Simulation summary

| formula | symmetry | system | theory | mean distance from V to its 7 nearest neighbours [Å] | mean distance from Ti to its 7 nearest neighbours [Å] |
|---|---|---|---|---|---|
| TiVB2 | P21/m | 4 + 4 superlattice | r2SCAN meta-GGA | 2.294 | 2.341 |